Within r2SCAN, Pd9Si2Sb (space group P4/mmm) is found to have an interband contribution to ε2 at 3 eV of 14 and an interband contribution to ε2 at 5 eV of 6.9.
Within r2SCAN, La3Rh4Ga4 (space group C2/m) is found to have a bulk resistivity times mean free path along the axis where the product is largest of 24.2 ×10⁻¹⁶ Ω m².
Within r2SCAN, Ta5Ge3 (space group I4/mcm, No. 140) is found to have an average atomic basin volume of tantalum from Bader analysis of 15.9 Å^3 and an average atomic basin volume of germanium from Bader analysis of 17.6 Å^3.
Within r2SCAN, CaNi4Ge (space group Cmmm, No. 65) is found to have an ωp of 3.69 eV, a √⟨v_F²⟩ of 3.56 ×10⁵ m/s, a ρλ of 14.7 ×10⁻¹⁶ Ω m², a lowest Drude plasma frequency of 3.14 eV, a maximum Drude plasma frequency of 4.08 eV and a ρ0λ along the best axis of 13.1 ×10⁻¹⁶ Ω m².